DFT results

| compound | symmetry | theory | result |
|---|---|---|---|
| cubic Y2MnSe4 | No. 227 | r²SCAN+rVV10 | n-type DOS effective mass 0.45 m0; effective density of states in the conduction band at room temperature 7.7e+18 cm^-3; CB1–CB2 separation within the CBM spin channel 0.37 eV; hole effective mass mh* 0.96 m0; hole DOS mass mdh 1.4 m0; valence-band effective DOS at room temperature 4.3e+19 cm^-3 |
| monoclinic Pd2HfF8 | No. 12 | r2SCAN meta-GGA | mean Bader atomic volume of palladium 14.9 Å³; mean Bader atomic volume of hafnium 9.8 Å³; mean Bader atomic volume of fluorine 14.3 Å³ |